Computed values

| Compound | Space group | Case | Functional | Result |
|---|---|---|---|---|
| ordered Sc0.75Al0.25N | Pm-3m | at 8 GPa | MACE-MPA-0 (machine-learned potential) | volume 10.5 Å³ per atom |
| marcasite-type RuAs2 | Pnnm | +3% uniaxial strain along [001], other dimensions held | r2SCAN | mean distance to the nearest neighbour 2.463 Å; shortest distance from As to its first shell of neighbours 2.463 Å; longest distance from As to its first shell of neighbours 2.499 Å |
| SrCa3Ag8 | Cm | - | HSE06 | volume 24.6 Å³ per atom |
| MoRu5Al4 | P4/mmm | - | revTPSS | density of states within about 0.2 eV of the Fermi level 0.743 states/eV per atom |